Task: estimate the DFT-r2SCAN result for Ac$_2$CoRu$_3$B$_4$ in C2, #5.
Answer: D$_{calc}$ 9.39 g/cm³, signed distance to the hull of all other phases (positive above) 13 meV/atom, energy of cohesion 6.01 eV/atom and D(E$_F$) 0.31 per eV per atom

Task: estimate the r²SCAN+U result for a neutral O vacancy in NaMn2O4 in P2/m.
Answer: total magnetic moment change ΔM upon vacancy formation 2 μ_B

Q: What does DFT-r2SCAN give for Li$_3$Zn$_2$SbO$_6$ in C2/m, #12?
A: The hydrogenic donor binding energy is 24.70 meV, the orbit radius of a donor electron in the hydrogenic model is 15.5 Å and the total (electronic + ionic) dielectric constant ε$_0$ for screening of a point charge is 18.6.

Q: What does r²SCAN+rVV10 give for Ca$_3$La$_8$N$_9$H$_2$ in C2/m, #12?
A: The D$_{calc}$ is 5.74 g/cm³, the signed distance to the hull of all other phases (positive above) is 6 meV/atom, the energy of cohesion is 5.39 eV/atom and the D(E$_F$) is 0.10 per eV per atom.

Task: estimate the DFT-r2SCAN result for La$_3$Mg$_4$Ge$_4$ in Immm, #71.
Answer: formation energy per atom -0.67 eV/atom

Q: What does DFT-r2SCAN give for NaGe2N3 in Cmc21?
A: The formation energy per atom is -0.34 eV/atom.

Q: What does r²SCAN+U, scaled to measurement give for GaZrTaO6 in P42nm (ion: Mn4+)?
A: The E(²E) of Mn⁴⁺ from r2SCAN+U is 1.86 eV.

Task: estimate the DFT-r2SCAN result for PrPt3B in P4mm (remark: 4f moments left out).
Answer: net magnetic moment μ 0.00 μB/atom

Task: estimate the DFT-PBE result for the (101) D022 HfAl$_3$ surface.
Answer: surface formation energy 1.62 J m⁻²

Task: estimate the HSE06 multiphonon and radiative capture in SRH statistics result for the Na–O complex in 25-nm-thick Al$_9$Ga$_{10}$In$_{17}$N$_{36}$.
Answer: log10 of the SRH recombination lifetime -7.98 s

Task: estimate the DFT code (PBEsol) result for GaN: the GaN(10−10) surface with 4 Mg added and 3 Ga removed, structure ca9578.
Answer: energy relative to the initial configuration 0.87 eV

Task: estimate the DFT-PBE result for NaYIn$_2$Br$_6$ in P2$_1$/c, #14.
Answer: volume 34.5 Å3/atom

Q: What does DFT-r2SCAN give for LuNi2Ge2 in I4/mmm?
A: The net magnetic moment μ is 0.00 μB/atom.

Q: What does DFT-r2SCAN give for CrFeP$_2$ in Pmc2$_1$, #26?
A: The D$_{calc}$ is 5.87 g/cm³, the signed distance to the hull of all other phases (positive above) is 40 meV/atom, the energy of cohesion is 4.20 eV/atom and the D(E$_F$) is 0.14 per eV per atom.

Task: estimate the DFT-PBE result for Ba2Ru in Fm-3m.
Answer: volume 35.0 Å3/atom

Q: What does DFT-r2SCAN give for Zr$_5$Al$_2$C$_3$ in R-3m, #166?
A: The formation energy per atom is -0.81 eV/atom.

Q: What does DFT-r2SCAN give for Zr$_6$Ir$_7$Ga$_{16}$ in Fm-3m, #225?
A: The formation energy per atom is -0.67 eV/atom.

Task: estimate the rev-vdW-DF2 result for ZrSBr in Pmmn.
Answer: formation energy per atom -1.62 eV/atom

Q: What does VASP (PBE+U) give for the Ba–O complex in 8-nm-thick Ga$_{18}$In$_{18}$N$_{36}$?
A: The trap level above the valence band edge is 0.6068 eV and the classical barrier for electron capture is 0.234 eV.

Q: What does DFT-HSE06 give for CaPbCl$_4$ in C2/m, #12?
A: The calculated minimum direct band gap is 4.79 eV.

Q: What does DFT-r2SCAN give for HfTaAl$_6$ in P4/mmm, #123?
A: The formation energy per atom is -0.40 eV/atom.

Q: What does DFT-PBE give for Ca$_2$YPt in Pnma, #62?
A: The formation energy per atom is -0.60 eV/atom.

Q: What does DFT-r2SCAN give for Bi$_2$Hg$_5$Si$_4$F$_{36}$ in P-3, #147?
A: The net magnetic moment μ is 0.00 μB/atom.

Q: What does DFT-PBEsol give for TiSnSb in Pnma, #62?
A: The formation energy per atom is -0.33 eV/atom.